Simulation summary

MgCdZn2S4 in I-42m was studied in at 0 K, r2SCAN, where its maximum clamped Pockels coefficient r^S equals 2.01 pm/V, its maximum clamped n³r/ε (ε along the applied field) equals 2.75 pm/V and its clamped n³r along the optimal direction equals 22.3 pm/V.
Within TASK, monoclinic NbNa2F7 in C2/c, #15 is found to have a calculated min. direct gap minus Eg (TASK mGGA) of 0.00 eV.
Within r2SCAN, for the best-conducting or the mean polarisation, monoclinic Ni2HfB2 in C2/c, #15 (remark: above a zero of ε1 at 4.03 eV that is too damped to count) is found to have a lowest plasmon energy ħω_p (highest-conductivity or averaged polarization) of 21.39 eV.
orthorhombic AuAsS in Pca21, #29 was studied in r2SCAN's bands fitted to HSE06's (with spin-orbit coupling), where its Eg used (HSE06+SOC) equals 0.92 eV.
Within r2SCAN+DMFT at 600 K with a fixed double counting, paramagnetic, from the conductivity under 0.5 eV, rhombohedral IrFe3Zr2 in R-3m, #166 is found to have a plasma energy ħω_p from σ1(ω) below 0.5 eV in dynamical mean-field theory of 4.36 eV.
Within r2SCAN meta-GGA, tetragonal Al3AgAs2Te2 in P-4m2, #115 is found to have a r2SCAN high-frequency relative permittivity of 8.00.
luzonite-type Ga3InAs4 (temperature: 1200) was studied in Boltzmann equation in r2SCAN+rVV10, where its mean fractional phonon linewidth at T = 1200 K from r²SCAN Boltzmann transport calculations equals 4.00 %.
hexagonal Pt6Ca2Si in P63/mmc, #194 was studied in Meep, on r2SCAN, where its polarization extinction ratio (PER) of the wire grid at 365 nm equals 25.6 dB and its wire-grid polarizer transmittance at 365 nm equals 66 %.
Within r2SCAN+rVV10, Cs(H2SeO3)(HSeO3) in P1 is found to have an E_f of -1.15 eV/atom.
Within r2SCAN meta-GGA, tetragonal WCaO4(1 1 2) in I41/a, #88 is found to have a surface energy per unit area of 0.67 J/m².
trigonal In2Se3 in P-3m1, #164 was studied in r2SCAN+rVV10, where its net magnetization equals 0.00 Bohr magnetons per atom.
Within r2SCAN+rVV10, rhombohedral YO in R-3m, #166 is found to have a bulk elastic modulus of 115 GPa.